rhombohedral bismuth selenide (space group R-3m), point defect B_Bi by r2SCAN+rVV10 with HSE06 band edges (remark: a further charge may be stable; this method missed its lab check) -> only stable charge 0.00 e
zincblende indium antimonide (space group F-43m), point defect Gd_In by r2SCAN+rVV10 with HSE06 band edges (remark: this method missed its lab check) -> only stable charge 0.00 e
GaAl3P4 (space group P-43m), point defect Gd_Ga, alloy with ordered site occupancies by DD-RSH-CAM -> only stable charge 0.00 e
α-arsenic telluride, point defect Ir_As, at the 4i position with 6 Te nearest neighbours at 2.87 Å on average by hybrid DFT (HSE06) (remark: a lower state may be missing; this method missed its lab check) -> only stable charge 0.00 e
tetragonal zirconia, point defect Hf_Zr by hybrid DFT (HSE06) (remark: a further charge may be stable) -> only stable charge 0.00 e
rocksalt lead selenide, point defect S_Se by DD-RSH-CAM (remark: this method missed its lab check) -> only stable charge 0.00 e